Simulation summary

[SCAN] SnSiC2 in P63mc, -1% uniaxial strain along [0001]: calculated band gap = 1.41 eV
[GGA-PBE] MnFe3Co2Ni2 in Fmmm, +2% biaxial strain in the (001) plane: volume = 12.0 Å³/atom